## amorphous Si3N4 with 4.3 NH2 and 4.3 NH per nm², etch step (*N)3Si(NH2) + HF(g) + HF(g) → (*N)3SiF + HF(g) + NH3(g) (HF replacing NH2, with a second HF as the proton's relay), at the Si that starts bonded to N at 1.72, N at 1.75, N at 1.77 and N at 1.77 Å, whose 1.72 Å bond breaks, 1.16 nm² cell
HSE06-D3(BJ)//r²SCAN+rVV10 results
remark: its edge-sharing tetrahedra may be unusually reactive; one patch of a glass that a learned potential made; one site of one small amorphous model; the surface is metastable, as it has a lower form
computed thin-slab band gap including surface states after the reaction step and removal of any gaseous product: 4.51 eV
E_HOMO − E_vac of the slab (after the step, any gaseous product desorbed): -5.37 eV
slab LUMO energy vs. vacuum after reaction, with any gas-phase product removed: -0.86 eV

## L10 PtCd, at the r2SCAN equilibrium geometry
LAK results
average carrier speed at the Fermi level: 12.5 ×10⁵ m/s

## [ZrF(H2O)7]³⁺ in aqueous solution, trigonal dodecahedral, S = 0
B3LYP-D4/C-PCM with no outer waters results
r(O–H) for the most positive H: 0.972 angstrom
zero-point energy: 468.1 kJ mol⁻¹
coordination number of zirconium: 8

## N_Si defect 1.6 Å beneath the Ni/Si-terminated (010) surface of NiSi, b < a < c setting, N relaxes off-site
rev-vdW-DF2 results
remark: this method missed its lab check on pure metals; metastable, as a structure with a displaced host atom lies lower
formation energy of substitutional N at the Si site relative to NH3(g) − 3/2 H2(g) and Si(s): 2.23 eV
impurity segregation energy, E(this site) − E(same site type 5.0 Å deep): -1.49 eV

## surface reaction MoF6(ads) + AlH3(ads) → MoF5(ads) + AlH3F(ads) on Mo(110)
harmonic transition-state theory on optB88-vdW//rev-vdW-DF2 results
remark: the same calculation in rev-vdW-DF2 missed its lab check on barriers; an adsorbed state has a lower form, perhaps behind a barrier; only an estimate, as no saddle converged; a reactant or product has no intact minimum; further bonds break past the saddle
log10 of the forward rate constant in site⁻¹ s⁻¹ at 200 °C and unit coverages: -2.4
log10 of the forward rate constant in site⁻¹ s⁻¹ at 300 °C and unit coverages: 0.2
log10 of the forward rate constant in site⁻¹ s⁻¹ at 400 °C and unit coverages: 2.0

## Si(100)-2×1 with both atoms of every dimer capped by a single H, reaction Si-H* + SiMe3(NMe2) → Si-NMe2* + SiHMe3 (ligand's swap with surface hydrogen), 1.18 nm² supercell
r²SCAN+rVV10 results
remark: not checked against measurements
transition-state energy relative to the adsorbed state: 1.57 eV
saddle-point energy relative to the separated reactants: 1.13 eV
Ea,rev (from adsorbed products): 1.45 eV
overall activation energy, largest rise from any state to a later one, with desorption included: 1.57 eV

## the reaction TiF3* → TiF2* + F* on Al-terminated Al3Ti(110)
RPBE//rev-vdW-DF2 results
remark: this method puts whole depositions too far uphill
ΔE_rxn (species adsorbed separately): 0.40 eV

## rock-salt MgO, Ce-for-Mg substitution (Ce_Mg), q = +2, defect density 1×10²⁰ cm⁻³, without phonon-carrier scattering
r²SCAN + T-matrix and Boltzmann transport results
remark: this method missed its lab check on dopants that give free carriers; the defect's scattering is probably a little low
suppression of the phonon thermal conductivity at 300 K: 36 %
excess thermal resistivity at 300 K: 11 m K/kW